Within ωB97X-D3(BJ), gaseous SiMe(OEt)3⁺ (doublet, cation of: triethoxy(methyl)silane) is found to have a lowest Hirshfeld spin population on one ethoxo ligand of 0.00 and a highest Hirshfeld spin population on one ethoxo ligand of 0.89.